First-principles data

single As vacancy near where Al2O3 meets the Ga-terminated (001) face of GaAs, 4.7 Å into the GaAs from interface 1, the upper cation-terminated (001) face of GaAs against Al2O3, at a site bonded to 4 Ga
functional: r²SCAN
remark: one site in one model; the defect moves or rebonds away from this site; the same calculation in HSE06 missed its lab check
U_eff (q = -1): 0.29 eV
U_eff (q = -2): -0.14 eV
U_eff (q = -3): 1.10 eV

amorphous Al2O3 with a surface OH density of 7.2 nm⁻², N atom (in C12H31MoN4; bonded to C and Mo; one of 2 alike) of reacted Mo(NtBu)2(NMe2)2 (turned into C12H31MoN4 (with H from the slab, on O)), coverage 0.45 per nm²
functional: r2SCAN on r2SCAN+rVV10 geometries
remark: one small patch, and a learned potential made the glass; the surface is metastable, as it has a lower form; other products may be lower
initial-state Bader charge of N (no core hole): -1.10 e
N Bader charge (core-hole state, incl. hole charge): -1.05 e
core-hole-induced increase in the adsorbate's Bader electron count (overestimates CT): 0.11
spread of the N 1s initial-state shifts across like atoms (highest minus lowest): 0.11 eV

trivalent silicon defect (neighbors: 2 Ge + 1 Si) near the interface of Si-lattice-matched strained Si0.75Ge0.25(001) with a HfO2-on-SiO2 dielectric, 0.6 Å into the Si0.75Ge0.25 from interface 4, the lower (001) face of Si0.75Ge0.25 against SiO2, total charge 0, reaction: Si-H + H2O → Si-OH + H2
functional: HISS
remark: one path at one site in one model; not checked against measurements
initial-state energy E_IS referenced to the isolated neutral passivated dangling bond and H2O(g): 0.39 eV
transition-state energy relative to the isolated neutral passivated site and gas-phase H2O: 2.21 eV
energy of the reaction end point, taking the isolated charge-neutral passivated site plus H2O(g) as zero: 0.27 eV

intralayer interstitial Nb in free-standing monolayer MoS2 (2H phase)
functional: HSE
lowest-energy charge state for a mid-gap Fermi level: 0.00 e
most positive thermodynamically stable charge: 1 e
lowest stable charge state: -1 e